Computed values

Task: estimate the HSE06 ΔSCF on r²SCAN+rVV10 geometries result for an O atom (in a molecule with no bond to the surface; bonded to C; one of 3 alike) of intact adsorbed tricarbonyl(1,3-cyclohexadiene)ruthenium on amorphous Al2O3 with 7.2 OH groups/nm² (surface coverage 0.90 nm⁻²) (remark: not checked against measurements; one small patch, and a learned potential made the glass; the surface is metastable, as it has a lower form).
Answer: core-level O 1s binding-energy shift (relative to O bonded to C in gaseous Ru(chd)(CO)3) -0.27 eV